Within r²SCAN+rVV10, layered hexagonal (held flat) ZnO with Be on 25% of the cation sites (stress-free, one quasi-random Zn36Be12O48 cell) (remark: not checked against measurements) is found to have a lattice constant a of 3.211 Å and a lattice parameter c of 4.622 Å.

SrTiO3 (perovskite, 8 f.u.) with Ca-for-Ti substitution (×1) and O vacancy (×1) (most stable configuration found, fully relaxed, P1 symmetry, pseudocubic a ≤ b ≤ c) was studied in PBEsol (remark: not checked against measurements), where its a equals 3.910 Å, its b-axis length equals 3.938 Å, its c equals 3.951 Å, its cell volume per formula unit equals 60.83 Å^3, its average bond angle at anions shared by neighboring octahedra equals 166.6 ° and its max. cell-angle deviation from 90° equals 0.4 °.

wurtzite Al0.67Sc0.33N with 8.33% of the anions replaced by P (zero stress, one Al32Sc16P4N44 special quasirandom structure (SQS)) was studied in PBEsol (remark: not checked against measurements), where its lattice constant a equals 3.320 Å and its lattice parameter c equals 5.080 Å.

layered hexagonal GaN doped with 16.7 cat% B, held flat (Ga40B8N48 SQS supercell, one configuration, coherent with wurtzite (0001) at -3% biaxial strain) was studied in r²SCAN+rVV10 (remark: not checked against measurements), where its lattice constant a equals 2.978 Å and its lattice parameter c equals 5.977 Å.

BaPtCd2 in Cmcm (axes a < c < b) was studied in r2SCAN, where its a equals 4.488 Å, its cell length b equals 11.255 Å and its c equals 8.287 Å.

polar orthorhombic (Pca21) Hf0.5Zr0.5O2 with Mg on 3.12% of the cation sites and compensating vacancies on 1.56% of the O sites ((001) growth plane, +3% biaxial strain, disorder represented by a single quasi-random Zr16Hf15MgO63 supercell) was studied in LDA (remark: not checked against measurements), where its lattice constant a equals 5.343 Å, its b-axis lattice constant equals 5.145 Å and its lattice parameter c equals 4.934 Å.

Within r²SCAN+rVV10, cubic zinc-blende GaN with 41.7% of the cations substituted by Gd (zero stress, one Ga28Gd20N48 special quasirandom structure (SQS)) (remark: not checked against measurements) is found to have a lattice constant a of 4.821 Å.

Within r²SCAN+rVV10, rock salt GaN with Be on 4.17% of the cation sites and O on 4.17% of the anion sites (stress-free, one quasi-random Ga46Be2N46O2 cell) (remark: not checked against measurements) is found to have a lattice constant a of 4.206 Å.

Within LDA, In/P co-substituted rutile TiO2 (1 In and 1 P per 8 f.u., each replacing one Ti) (lowest-energy configuration found, relaxed to zero stress, space group Cm, parent rutile axes with a ≤ b) (remark: not checked against measurements) is found to have an a of 4.575 Å, a b-axis length of 4.575 Å, a c of 2.927 Å, a cell volume per formula unit of 30.61 Å^3 and a max. cell-angle deviation from 90° of 1.9 °.

Within PBEsol, the polar Pca2₁ phase of ZrO2 with 3.12 cat.% Nb and N on 1.56% of anion sites (zero stress, one Zr31NbO63N special quasirandom structure (SQS)) (remark: not checked against measurements) is found to have a lattice constant a of 5.255 Å, a b-axis lattice constant of 5.045 Å and a lattice parameter c of 5.069 Å.

Within LDA, wurtzite GaN with La on 16.7% of the cation sites ((0001) film at 0% biaxial strain, one quasi-random Ga40La8N48 cell) (remark: not checked against measurements) is found to have a lattice constant a of 3.285 Å and a lattice parameter c of 5.282 Å.

Within RPBE, Al3Ir in P6_3/mmc (remark: the lattice has imaginary phonons at 295 K in one or more functionals) is found to have an a of 4.3211 Å and a c of 7.8356 Å. Experimentally, it has c = 7.756 Å (Na3As type).